{"formula": "wurtzite ZnS", "sg": "P63mc", "case": "Se substituting for S, 1 in 18", "xc": "PBE", "substitution energy E_sub [eV]": 0.28}
{"formula": "InGaAlSb3", "sg": "Pmm2, No. 25", "case": "Te substituting for Sb (Te_Sb) (site 4 of 6), 1-in-12 replacement", "xc": "MACE-MPA-0 (machine-learned potential)", "substitution energy E_sub [eV]": -0.07}
{"formula": "ScBi2FeO6", "sg": "R3, No. 146", "case": "Ti substituting for Fe (Ti_Fe), 1-in-4 replacement", "xc": "PBE", "remark": "doubtful", "substitution energy E_sub [eV]": -5.31}
{"formula": "In2GaP2Sb", "sg": "P3m1, No. 156", "case": "Pb substituting for Ga (Pb_Ga), 1-in-4 replacement", "xc": "PET-OMat-S (machine-learned potential)", "substitution energy E_sub [eV]": 0.94}
{"formula": "Cs2ClBr", "sg": "P4/mmm", "case": "Te substituting for Br, under +1.2% of biaxial strain in the (001) plane, 1 in 8", "xc": "PBE+D3(BJ)", "remark": "doubtful: it includes the strain energy of another functional's geometry", "substitution energy E_sub [eV]": 3.47}
{"formula": "Cu3BiS3", "sg": "P212121", "case": "Ge substituting for Bi, 1 in 4", "xc": "PBE", "substitution energy E_sub [eV]": 0.19}
{"formula": "SiS2", "sg": "P2_1/c, No. 14", "case": "B substituting for Si (B_Si), 1-in-12 replacement", "xc": "PBE+D3(BJ)", "substitution energy E_sub [eV]": 2.16}
{"formula": "A15 Zr3Sn", "sg": "Pm-3n, No. 223", "case": "W substituting for Zr (W_Zr), 1-in-24 replacement", "xc": "PBEsol", "substitution energy E_sub [eV]": 1.32}
{"formula": "Ti8N5", "sg": "P-4m2", "case": "F substituting for N (site 2 of 4), 1 in 10", "xc": "PBEsol", "substitution energy E_sub [eV]": 0.81}
{"formula": "RuBr3", "sg": "P6_3/mcm, No. 193", "case": "S substituting for Br (S_Br), 1-in-18 replacement", "xc": "PBE+D3(BJ)", "substitution energy E_sub [eV]": 0.42}
{"formula": "Mg2CdZn3O6", "sg": "P3m1, No. 156", "case": "Ga substituting for Cd (Ga_Cd), 1-in-4 replacement", "xc": "PBE", "remark": "doubtful", "substitution energy E_sub [eV]": -0.08}
{"formula": "Ga2CS", "sg": "R3m, No. 160", "case": "Sb substituting for S (Sb_S), 1-in-7 replacement", "xc": "r²SCAN+D3(BJ)", "remark": "doubtful: it includes the strain energy of another functional's geometry", "substitution energy E_sub [eV]": 3.24}